First-principles data

- amorphous SiBCN with 8% H (modelled as Si28B24N54C8H10), reaction B-C + H2 → B-H + H-C of one molecule with one B-C bond, at one 1.42 Å bond picked for a low product, with the attacked B bonded to 1 N and 1 C, and the leaving C to 1 B and 2 Si at angles of 117° and 125° to the bond: r2SCAN+rVV10 (remark: the glass is a bond-switching model; this glass's gap and easiest reactions may be those of defects) ZPVE contribution to the reactant-complex energy (w.r.t. the infinitely separated molecule and glass) 0.05 eV
- hydrogenated amorphous silicon carbonitride (a-SiCN:H, 39 at.% H, Si36N22C28H54 cell), reaction Si-C + HF → Si-F + H-C of one molecule with one Si-C bond, for one representative 1.89 Å Si–C bond, attacked Si coordinated by 3 N and 1 C, leaving C by 2 H and 2 Si, at 107°, 110° and 115° to the breaking bond: r2SCAN+rVV10 (remark: the glass is a bond-switching model) ZPVE contribution to the reactant-complex energy (w.r.t. the infinitely separated molecule and glass) 0.08 eV, zero-point vibrational energy (ZPVE) correction to the saddle-point energy relative to the free molecule and the gas-free glass -0.02 eV, ZPE correction to the reaction energy (from the gas-phase molecule and pristine glass) 0.16 eV
- a-Si:H with C_H = 10 at.% (simulation cell: H12Si108), reaction Si-Si + H2 → Si-H + H-Si of one molecule with one Si-Si bond, at one 2.43 Å bond picked for a low product, with the attacked Si bonded to 4 Si, and the leaving Si to 4 Si at angles of 62°, 91° and 119° to the bond: r2SCAN+rVV10 (remark: a learned potential made the glass; some cells of the glass have a lower form) ZPVE contribution to the reactant-complex energy (w.r.t. the infinitely separated molecule and glass) 0.09 eV, ZPE correction to the reaction energy (from the gas-phase molecule and pristine glass) 0.14 eV
- ZrSiO4 in non-crystalline form, reaction Si-O + H2O → Si-OH + H-O of one molecule with one Si-O bond, one reaction site chosen for a low transition state: 1.64 Å bond, attacked Si 4-fold coordinated by O, leaving O linked to 1 Si and 2 Zr, making angles of 100° and 137° with the bond: r2SCAN+rVV10 (remark: a learned potential made the glass; other bonds change too) ZPVE contribution to the reactant-complex energy (w.r.t. the infinitely separated molecule and glass) 0.11 eV
- phosphosilicate glass (PSG) with P:Si = 1:8 (Si32P4O74 model), reaction P-O + HF → P-F + H-O of one molecule with one P-O bond, one typical scissile bond of 1.55 Å, first coordination shell of the attacked P: 4 O, of the leaving O: 1 P and 1 Si subtending 147°: r2SCAN+rVV10 (remark: the glass is a bond-switching model) ZPVE contribution to the reactant-complex energy (w.r.t. the infinitely separated molecule and glass) 0.06 eV, ZPE correction to the reaction energy (from the gas-phase molecule and pristine glass) 0.11 eV
- amorphous hydrogenated silicon carbide (a-SiC:H) containing 42 at.% hydrogen (Si40C44H60 model), reaction Si-Si + H2O → Si-OH + H-Si of one molecule with one Si-Si bond, at a representative 2.31 Å Si–Si bond, attacked Si coordinated by 1 H, 2 C and 1 Si, leaving Si by 2 C and 2 Si at 103°, 113° and 114° to the bond: r2SCAN+rVV10 (remark: the glass is a bond-switching model) ZPVE contribution to the reactant-complex energy (w.r.t. the infinitely separated molecule and glass) 0.07 eV, ZPE correction to the reaction energy (from the gas-phase molecule and pristine glass) 0.05 eV
- amorphous hydrogenated silicon nitride (SiN:H) with 20 atomic percent hydrogen (simulation cell Si44N62H26), reaction Si-H + H2O → Si-OH + H2 of one molecule with one Si-H bond, evaluated at one typical 1.48 Å bond, with the attacked Si centre forming one Si–H bond (1.48 Å) and three Si–N bonds (1.73, 1.74, 1.81 Å), and the displaced H linked to 1 Si: r2SCAN+rVV10 (remark: the glass is a bond-switching model) ZPVE contribution to the reactant-complex energy (w.r.t. the infinitely separated molecule and glass) 0.10 eV, zero-point vibrational energy (ZPVE) correction to the saddle-point energy relative to the free molecule and the gas-free glass 0.03 eV, change in zero-point energy on reaction, from the free gas and the empty glass to the reacted glass and the free by-product -0.16 eV
- OSG (SiCOH) with two methyl groups per three Si atoms (modeled as Si27C18O45H54), reaction Si-CH3 + H2O → Si-OH + CH4 of one molecule with one Si-CH3 bond, for one 1.83 Å Si–C bond selected for low transition-state energy, attacked Si coordinated by 3 O and 1 C, leaving C by 3 H and 1 Si, at 111°, 111° and 111° to the breaking bond: r2SCAN+rVV10 (remark: the glass is a bond-switching model) ZPVE contribution to the reactant-complex energy (w.r.t. the infinitely separated molecule and glass) 0.09 eV, zero-point vibrational energy (ZPVE) correction to the saddle-point energy relative to the free molecule and the gas-free glass -0.01 eV, change in zero-point energy on reaction, from the free gas and the empty glass to the reacted glass and the free by-product 0.04 eV
- Sc2O3 in non-crystalline form, reaction Sc-O + H2O → Sc-OH + H-O of one molecule with one Sc-O bond, at one representative 2.14 Å Sc–O bond, attacked Sc coordinated by 6 O, leaving O by 4 Sc at 97°, 98° and 118° to that bond: r2SCAN+rVV10 (remark: a learned potential made the glass; other bonds change too) ZPVE contribution to the reactant-complex energy (w.r.t. the infinitely separated molecule and glass) 0.11 eV
- Si2N2O in non-crystalline form, reaction Si-O + HF → Si-F + H-O of one molecule with one Si-O bond, scission of a representative 1.64 Å bond, with 1 O and 3 N around the attacked silicon and 2 Si subtending 122° at the leaving oxygen: r2SCAN+rVV10 (remark: a learned potential made the glass) ZPVE contribution to the reactant-complex energy (w.r.t. the infinitely separated molecule and glass) 0.08 eV
- amorphous Si44O66 cell representing SiOₓ at x = 1.5, reaction Si-O + HF → Si-F + H-O of one molecule with one Si-O bond, at one Si–O bond (1.66 Å) chosen for its low-lying transition state, where the attacked Si has 3 O and 1 Si neighbors and the leaving O has 2 Si neighbors and a bond angle of 121°: r2SCAN+rVV10 (remark: the glass is a bond-switching model) ZPVE contribution to the reactant-complex energy (w.r.t. the infinitely separated molecule and glass) 0.07 eV, ZPE correction to the reaction energy (from the gas-phase molecule and pristine glass) 0.10 eV
- Si4O5N2 in non-crystalline form, reaction Si-O + NH3 → Si-NH2 + H-O of one molecule with one Si-O bond, scission of a representative 1.62 Å bond, with 3 O and 1 N around the attacked silicon and 2 Si subtending 124° at the leaving oxygen: r2SCAN+rVV10 (remark: a learned potential made the glass) ZPVE contribution to the reactant-complex energy (w.r.t. the infinitely separated molecule and glass) 0.09 eV
- GeO2 in non-crystalline form, reaction Ge-O + H2O → Ge-OH + H-O of one molecule with one Ge-O bond, attack on the Ge of one GeO4 unit, at a 1.77 Å bond selected for a low-lying TS and product, leaving O shared by 2 Ge at an angle of 114°: r2SCAN+rVV10 (remark: a learned potential made the glass) ZPVE contribution to the reactant-complex energy (w.r.t. the infinitely separated molecule and glass) 0.13 eV, zero-point vibrational energy (ZPVE) correction to the saddle-point energy relative to the free molecule and the gas-free glass 0.01 eV, ZPE correction to the reaction energy (from the gas-phase molecule and pristine glass) 0.11 eV
- SiO2 in non-crystalline form, reaction Si-O + HCl → Si-Cl + H-O of one molecule with one Si-O bond, single reaction site picked for a low TS: breaking bond 1.62 Å, first shell of attacked Si 4 O, first shell of leaving O 2 Si, angle at leaving atom 128°: r2SCAN+rVV10 (remark: a learned potential made the glass) ZPVE contribution to the reactant-complex energy (w.r.t. the infinitely separated molecule and glass) 0.03 eV, ZPE correction to the reaction energy (from the gas-phase molecule and pristine glass) 0.15 eV
- non-crystalline silicon oxycarbide containing 9 atom % C but no H (simulation cell Si42C10O64), reaction Si-O + NH3 → Si-NH2 + H-O of one molecule with one Si-O bond, one bond chosen as representative, 1.61 Å long, coordination 4 O at the attacked Si and 2 Si at the leaving O, angle at that O 129°: r2SCAN+rVV10 (remark: the glass is a bond-switching model) ZPVE contribution to the reactant-complex energy (w.r.t. the infinitely separated molecule and glass) 0.05 eV
- a-C:H with a hydrogen content of 36 at.% (simulation cell C96H54), reaction C=C + H2O → C(OH)-CH of one molecule with one C=C bond, at one 1.37 Å bond picked for a low product, with the attacked C bonded to 1 H and 2 C, and the double bond's other C to 3 C at angles of 108° and 127° to the bond: r2SCAN+rVV10 (remark: the glass is a bond-switching model) ZPVE contribution to the reactant-complex energy (w.r.t. the infinitely separated molecule and glass) 0.03 eV, zero-point vibrational energy (ZPVE) correction to the saddle-point energy relative to the free molecule and the gas-free glass 0.00 eV, ZPE correction to the reaction energy (from the gas-phase molecule and pristine glass) 0.18 eV
- borosilicate glass (Si30B8O72 model, Si:B = 15:4), reaction B-O + HF → B-F + H-O of one molecule with one B-O bond, one typical scissile bond of 1.36 Å, first coordination shell of the attacked B: 3 O, of the leaving O: 1 B and 1 Si subtending 143°: r2SCAN+rVV10 (remark: the glass is a bond-switching model) ZPVE contribution to the reactant-complex energy (w.r.t. the infinitely separated molecule and glass) 0.07 eV, zero-point vibrational energy (ZPVE) correction to the saddle-point energy relative to the free molecule and the gas-free glass -0.02 eV, ZPE correction to the reaction energy (from the gas-phase molecule and pristine glass) 0.08 eV
- Si3N4 in non-crystalline form, reaction Si-N + H2S → Si-SH + H-N of one molecule with one Si-N bond, one scissile bond of 1.82 Å selected for a low-lying transition state, with 4 N around the target Si and 3 Si around the leaving N, whose other bonds are at 90° and 134° to it: r2SCAN+rVV10 (remark: a learned potential made the glass; other bonds change too; the molecule is no longer intact at the start) ZPVE contribution to the reactant-complex energy (w.r.t. the infinitely separated molecule and glass) 0.15 eV
- amorphous Si40O70 cell representing SiOₓ at x = 1.75, reaction Si-O + NH3 → Si-NH2 + H-O of one molecule with one Si-O bond, one bond selected for low E_product, r = 1.63 Å, θ(Si–O–Si) = 139°, nearest neighbors of attacked Si: 4 O, of leaving O: 2 Si: r2SCAN+rVV10 (remark: the glass is a bond-switching model) ZPVE contribution to the reactant-complex energy (w.r.t. the infinitely separated molecule and glass) 0.07 eV, zero-point vibrational energy (ZPVE) correction to the saddle-point energy relative to the free molecule and the gas-free glass 0.10 eV, ZPE correction to the reaction energy (from the gas-phase molecule and pristine glass) 0.08 eV
- hybrid organosilica glass (SiCOH) with CH2 substituted for one in four bridging oxygens (simulation cell Si32C16O48H32), reaction Si-C + HF → Si-F + H-C of one molecule with one Si-C bond, for one 1.86 Å Si–C bond selected for low transition-state energy, attacked Si coordinated by 2 O and 2 C, leaving C by 2 H and 2 Si, at 105°, 106° and 126° to the breaking bond: r2SCAN+rVV10 (remark: the glass is a bond-switching model) ZPVE contribution to the reactant-complex energy (w.r.t. the infinitely separated molecule and glass) 0.09 eV, zero-point vibrational energy (ZPVE) correction to the saddle-point energy relative to the free molecule and the gas-free glass 0.01 eV, ZPE correction to the reaction energy (from the gas-phase molecule and pristine glass) 0.12 eV
- Si28B6P4O75 model of BPSG with three B and two P for every 14 Si, reaction P=O + HF → P(F)-OH of one molecule with one P=O bond, single site picked for low TS energy, d(P=O) = 1.45 Å, attacked P coordination 4 O, double-bond O coordination 1 P: r2SCAN+rVV10 (remark: the glass is a bond-switching model) ZPVE contribution to the reactant-complex energy (w.r.t. the infinitely separated molecule and glass) 0.08 eV, ZPE correction to the reaction energy (from the gas-phase molecule and pristine glass) 0.13 eV
- amorphous SiO2 with one OH group to six Si (modelled as Si36O75H6), reaction Si-OH + NH3 → Si-NH2 + H2O of one molecule with one Si-OH bond, at one 1.61 Å bond picked for a low transition state, with the attacked Si bonded to 4 O, and the leaving O to 1 H and 1 Si at an angle of 131° to the bond: r2SCAN+rVV10 (remark: the glass is a bond-switching model) ZPVE contribution to the reactant-complex energy (w.r.t. the infinitely separated molecule and glass) 0.07 eV, change in zero-point energy on reaction, from the free gas and the empty glass to the reacted glass and the free by-product -0.02 eV
- GeS2 in non-crystalline form, reaction Ge-S + HF → Ge-F + H-S of one molecule with one Ge-S bond, one bond chosen as representative, 2.27 Å long, coordination 4 S at the attacked Ge and 2 Ge at the leaving S, angle at that S 82°: r2SCAN+rVV10 (remark: a learned potential made the glass) ZPVE contribution to the reactant-complex energy (w.r.t. the infinitely separated molecule and glass) 0.05 eV, zero-point vibrational energy (ZPVE) correction to the saddle-point energy relative to the free molecule and the gas-free glass 0.02 eV, ZPE correction to the reaction energy (from the gas-phase molecule and pristine glass) 0.02 eV
- amorphous sp²-bonded BN, reaction B-N + NH3 → B-NH2 + H-N of one molecule with one B-N bond, at one 1.5 Å bond picked as typical, with the attacked B bonded to 3 N, and the leaving N to 3 B at angles of 114° and 115° to the bond: r2SCAN+rVV10 (remark: the glass is a bond-switching model; other bonds change too) ZPVE contribution to the reactant-complex energy (w.r.t. the infinitely separated molecule and glass) 0.18 eV, ZPE correction to the reaction energy (from the gas-phase molecule and pristine glass) 0.23 eV
- amorphous MgSiO3, reaction Si-O + H2O → Si-OH + H-O of one molecule with one Si-O bond, at one 1.55 Å bond picked for a low transition state, with the attacked Si bonded to 4 O, and the leaving O to 1 Si and 1 Mg at an angle of 151° to the bond: r2SCAN+rVV10 (remark: a learned potential made the glass; other bonds change too) ZPVE contribution to the reactant-complex energy (w.r.t. the infinitely separated molecule and glass) 0.12 eV
- carbon-doped oxide (SiCOH) with one CH3 for every three Si (amorphous Si30C10O55H30 model), reaction Si-CH3 + HCl → Si-Cl + CH4 of one molecule with one Si-CH3 bond, for one 1.84 Å Si–C bond selected for low transition-state energy, attacked Si coordinated by 3 O and 1 C, leaving C by 3 H and 1 Si, at 110°, 111° and 112° to the breaking bond: r2SCAN+rVV10 (remark: the glass is a bond-switching model) ZPVE contribution to the reactant-complex energy (w.r.t. the infinitely separated molecule and glass) 0.05 eV, zero-point vibrational energy (ZPVE) correction to the saddle-point energy relative to the free molecule and the gas-free glass 0.05 eV, change in zero-point energy on reaction, from the free gas and the empty glass to the reacted glass and the free by-product 0.08 eV
- hydrogenated amorphous silicon carbonitride (SiCN:H) with 21% H (modelled as Si46N32C26H28), reaction Si-C + HF → Si-F + H-C of one molecule with one Si-C bond, at one 1.91 Å bond picked as typical, with the attacked Si bonded to 2 N and 2 C, and the leaving C to 1 H and 3 Si at angles of 97°, 112° and 127° to the bond: r2SCAN+rVV10 (remark: the glass is a bond-switching model; this glass's gap and easiest reactions may be those of defects) ZPVE contribution to the reactant-complex energy (w.r.t. the infinitely separated molecule and glass) 0.06 eV, zero-point vibrational energy (ZPVE) correction to the saddle-point energy relative to the free molecule and the gas-free glass -0.01 eV, ZPE correction to the reaction energy (from the gas-phase molecule and pristine glass) 0.14 eV
- a-SiOCN containing 11 at.% H (Si40O40N18C10H14 cell), reaction Si-N + H2 → Si-H + H-N of one molecule with one Si-N bond, at one 1.74 Å bond picked for a low transition state, with the attacked Si bonded to 1 O, 1 N and 2 C, and the leaving N to 1 H and 2 Si at angles of 113° and 121° to the bond: r2SCAN+rVV10 (remark: the glass is a bond-switching model) ZPVE contribution to the reactant-complex energy (w.r.t. the infinitely separated molecule and glass) 0.04 eV, ZPE correction to the reaction energy (from the gas-phase molecule and pristine glass) 0.27 eV
- Al2O3 in non-crystalline form, reaction Al-O + CH3OH → Al-OCH3 + H-O of one molecule with one Al-O bond, one scissile bond of 2.08 Å selected for a low-lying transition state, with 5 O around the target Al and 3 Al around the leaving O, whose other bonds are at 88° and 125° to it: r2SCAN+rVV10 (remark: a learned potential made the glass; other bonds change too) ZPVE contribution to the reactant-complex energy (w.r.t. the infinitely separated molecule and glass) 0.15 eV
- amorphous HfSiO4, reaction Hf-O + HCl → Hf-Cl + H-O of one molecule with one Hf-O bond, at one 2.16 Å bond picked as typical, with the attacked Hf bonded to 7 O, and the leaving O to 1 Si and 2 Hf at angles of 91° and 137° to the bond: r2SCAN+rVV10 (remark: a learned potential made the glass) ZPVE contribution to the reactant-complex energy (w.r.t. the infinitely separated molecule and glass) 0.07 eV
- amorphous Si52N56H16 (a model of Si-rich SiN:H at 13 at.% H concentration), reaction Si-N + H2O → Si-OH + H-N of one molecule with one Si-N bond, at one 1.75 Å bond picked for a low transition state, with the attacked Si bonded to 3 N and 1 Si, and the leaving N to 1 H and 2 Si at angles of 109° and 123° to the bond: r2SCAN+rVV10 (remark: the glass is a bond-switching model) ZPVE contribution to the reactant-complex energy (w.r.t. the infinitely separated molecule and glass) 0.06 eV
- amorphous Hf2Si2O5N2, reaction Si-N + NH3 → Si-NH2 + H-N of one molecule with one Si-N bond, at one 1.78 Å bond picked for a low transition state and for a low product, with the attacked Si bonded to 3 O and 1 N, and the leaving N to 3 Si at angles of 116° and 120° to the bond: r2SCAN+rVV10 (remark: a learned potential made the glass) ZPVE contribution to the reactant-complex energy (w.r.t. the infinitely separated molecule and glass) 0.18 eV